Within RPBE//r²SCAN+rVV10, the etch step (*O)3Si(NH2) + HF(g) + H2O(g) → (*O)3SiF + H2O(g) + NH3(g) (HF replacing NH2, with H2O as the proton's relay) on SiO₂(101) surface in the α-cristobalite phase with a silanol number of 4.9 OH/nm² (single silanols) (simulation cell of 1.63 nm²) (remark: not checked against measurements) is found to have a co-adsorption energy of the two reactant molecules (negative if bound) of -0.89 eV, an overall reaction energy (isolated reactants to isolated products) of -0.76 eV, a ΔE_rxn (separated reactants → separated products, best site found) of -0.84 eV, a reaction energy from separated reactants to adsorbed products of -1.53 eV and a combined desorption energy of the two volatile products of 0.76 eV.